Simulation summary

HSE predicts that the neutral Hf self-interstitial in Ga2Hf5C3 (P-1) (vs. pure elements, 30 atoms/cell) (remark: doubtful: it includes the strain energy of another functional's geometry) has a formation energy of 2.14 eV.
r²SCAN gives the neutral Hf vacancy in PtFe4Hf (F-43m) (vs. pure elements, 24 atoms/cell) a formation energy of 3.97 eV.